PET-MAD-S 1.6 (machine-learned potential) run on SrCuGe (P213), Cu-site Pd, site fraction 1/8 finished: substitution energy = -1.0 eV
PBEsol run on FeNi5 (Amm2), Fe-site Pt, site fraction 1/6 finished: substitution energy = 0.1 eV